Simulation summary

ordered In0.5Ga0.5As0.5Sb0.5 (P3m1) by SevenNet-l3i5 (machine-learned potential) → formation energy -0.21 eV/atom
Ti-V-Sn compound Ti2VSn (P4_2/mmc) by r²SCAN → formation energy -0.29 eV/atom
ordered TaMn2Ge0.5Si0.5 (P4/mmm) by BEEF-vdW (remark: doubtful) → formation energy -0.24 eV/atom
Si4AsN3O2 (Cc), P1 order with 31% unlike pairs by HSE → formation energy -1.36 eV/atom
PdNi2InSb (palladium nickel indium antimonide) (P3m1) by mBEEF → formation energy -0.33 eV/atom
TaMo2O8 (tantalum molybdenum oxide) (P-3m1) by HSE (remark: doubtful: it includes the strain energy of another functional's geometry) → formation energy -2.19 eV/atom
Cu2GaMnSe4 (copper gallium manganese selenide) (I-42m) by MACE-MPA-0 (machine-learned potential) → formation energy -0.42 eV/atom
Mn-Fe-Pt compound Mn3FePt4 (P2/m) by PET-OMat-S (machine-learned potential) → formation energy -0.33 eV/atom